Simulation summary

- TlBiS2 (R-3m): r2SCAN+rVV10 C11 88.7 GPa, C12 26.9 GPa, C13 35.7 GPa, C33 67.3 GPa, C44 31.0 GPa, C14 16.1 GPa
- C8H10N4NiO6S2 (P-1): r2SCAN+rVV10 C45 -4.4 GPa, C46 2.7 GPa, C56 2.9 GPa
- ScPd6In5 (Cmmm): r2SCAN C44 63.3 GPa, C55 59.5 GPa, C66 18.5 GPa
- C16H14BN6Tl (P21): r2SCAN+rVV10 C46 1.7 GPa
- CaAuAl (P4/nmm): r2SCAN C11 110 GPa, C12 30.6 GPa, C13 53.2 GPa, C33 96.4 GPa, C44 36.6 GPa, C66 27.1 GPa
- Pr3Cu4Sn4 (Immm): r2SCAN C44 43.2 GPa, C55 54.6 GPa, C66 64.0 GPa
- Mg3FeO6 (R-3): r2SCAN+U C15 -0.5 GPa
- La2Rh4SnGe3 (P-4m2): r2SCAN C11 192 GPa, C12 94.8 GPa, C13 116 GPa, C33 183 GPa, C44 53.2 GPa, C66 49.7 GPa
- CmBr2F (R3m): r2SCAN+rVV10 C11 104 GPa, C12 48.3 GPa, C13 9.2 GPa, C33 26.3 GPa, C44 7.0 GPa, C14 1.6 GPa
- CuPd3O6 (Cmmm): r2SCAN (remark: elastically unstable) C44 -10.0 GPa, C55 60.0 GPa, C66 101 GPa
- HfMnGe (P4/nmm): r2SCAN C11 168 GPa, C12 50.0 GPa, C13 22.4 GPa, C33 206 GPa, C44 74.4 GPa, C66 121 GPa
- HfO2 (C2/m): r2SCAN C46 -6.6 GPa